Computed values

Crystal; System; Method; Remark; Migration volume (positive if pressure raises the barrier) [Å³]
C-type Y2O3; Mn diffusing interstitially, path: the lowest for long-range travel, charge +3; DFT-r2SCAN; "depends on the cell's size; a rival form or path lies close; not checked against measurements"; -4.1
rhombohedral perovskite LaAlO3; Co diffusing interstitially, path: the lowest for long-range travel, charge 0; DFT-r2SCAN; "rough, as the host's stress is far from linear; a rival form or path lies close; depends on the cell's size; not checked against measurements"; 5.4